Simulation summary

compound & space group & method & remark & E$_{form}$ [eV per atom] & observed \\
\hline
MoSiO4 & Cmmm & PBEsol & - & -2.3 & - \\
intermetallic TiNbRu$_{2}$ & Fm-3m & WC & doubtful: it includes the strain energy of another functional's geometry & -0.5 & - \\
wurtzite SiGe & - & PBE & - & 0.0 & - \\
rhombohedral ZIS & R3m & MACE-MPA-0+D3(BJ) (machine-learned potential) & - & -0.7 & - \\
D022 titanium trialuminide & I4/mmm & r²SCAN & doubtful: it includes the strain energy of another functional's geometry & -0.4 & formation enthalpy = -34 kcal/mol \\
Hf2CoNi3Si4 & Cm & PBE & doubtful: it includes the strain energy of another functional's geometry & -0.7 & - \\
platinum cobalt palladium silicide (Pt$_{6}$CoPdSi$_{8}$) & Pm & SevenNet-0 (machine-learned potential) & - & -0.7 & - \\
sodium silver gallium bromide (NaAgGa$_{2}$Br$_{8}$) & Amm2 & PBE+D3(BJ) & - & -1.0 & - \\